Simulation summary

Q: What does DFT-PBEsol give for a (010)-oriented slab of AgAlTe$_2$ (silver aluminium telluride) (about 9 Å thick ({110} on the underlying cubic axes), with S for the outermost Te)?
A: The conduction band minimum below the vacuum level is 4.39 eV.

Q: What does DFT-r2SCAN give for a neutral cadmium antisite on the magnesium site in ordered Mg$_{0.5}$Cd$_{0.5}$S$_{0.75}$Se$_{0.25}$ (space group Cmmm) (32-atom cell, from the pure elements)?
A: The defect formation energy is 1.75 eV.

Q: What does MACE-MPA-0 (machine-learned potential) give for IrO$_2$ (iridium dioxide) (space group P4$_2$/mnm)?
A: The bulk modulus B$_0$ is 256 GPa.

Q: What does DFT-r2SCAN give for Ga substituting for Sn in Cu4ZnSn (space group F-43m) (1 in 4) (remark: doubtful)?
A: The ΔE$_{sub}$ is 0.15 eV.

Task: estimate the DFT-HSE06 result for ZnAlAsS (space group R3m).
Answer: calculated widest band gap in the vicinity of the Fermi level 2.279 eV and calculated gap between the highest occupied and lowest unoccupied levels 2.279 eV

Q: What does DFT-r2SCAN give for YGeBi(001) (space group Cmcm) (12.4 Å film)?
A: The specific surface energy is 0.64 J m⁻².

Task: estimate the TM result for a neutral iron antisite on the indium site in Ti$_6$FeIn$_2$ (space group P$\bar{6}$2m) (27-atom cell, from the pure elements) (remark: doubtful: it includes the strain energy of another functional's geometry).
Answer: defect formation energy 1.20 eV

Task: estimate the LAK result for a phosphorus dopant on a carbon site in HfZr$_2$CN$_2$ (space group I4/mmm) (1 in 5) (remark: doubtful: it includes the strain energy of another functional's geometry).
Answer: ΔE$_{sub}$ 1.55 eV

Task: estimate the DFT-PBEsol result for InGaAlSb$_3$ (space group Amm2) (remark: without LO-TO splitting).
Answer: ω$_{max}$(Γ) 191 cm^-1

Q: What does DFT (LDA) give for a cadmium dopant on a gallium site (site 1 of 5) in ordered In$_{0.375}$Ga$_{0.625}$Sb (space group P3m1) (1 in 15) (remark: doubtful: it includes the strain energy of another functional's geometry)?
A: The ΔE$_{sub}$ is 0.34 eV.

Q: What does MN15-L give for a neutral N vacancy in Y4CNS2 (space group P-3m1) (32-atom cell)?
A: The density of states within about 0.4 eV of the Fermi energy is 0.281 states/eV per atom.

Q: What does vdW-DF2 give for La$_2$PtSe(11$\bar{2}$0) (space group P6$_3$/mmc) (8.2 Å film) (remark: doubtful: it includes the strain energy of another functional's geometry)?
A: The specific surface energy is 0.83 J m⁻².

Task: estimate the DD-r²SCANH result for ordered In$_{0.125}$Ga$_{0.5}$Al$_{0.375}$N (space group Cm).
Answer: calculated widest band gap in the vicinity of the Fermi level 3.732 eV and calculated gap between the highest occupied and lowest unoccupied levels 3.732 eV

Task: estimate the DFT-HSE06 result for Ga3BN3P (space group P3m1).
Answer: calculated widest band gap in the vicinity of the Fermi level 1.373 eV and calculated gap between the highest occupied and lowest unoccupied levels 1.373 eV

Q: What does DFT-r2SCAN give for a neutral Ge vacancy in Ru2GeSn (space group P4/mmm) (32-atom cell, from the pure elements)?
A: The defect formation energy is 1.24 eV.

Task: estimate the DFT-PBEsol result for a neutral magnesium antisite on the palladium site (site 2 of 5) in MgTiPd$_{14}$ (space group P4/mmm) (32-atom cell) (remark: doubtful: the average over energy may be far from the value at the Fermi level itself, and can even change the other way).
Answer: density of states within about 0.4 eV of the Fermi energy 0.981 states/eV per atom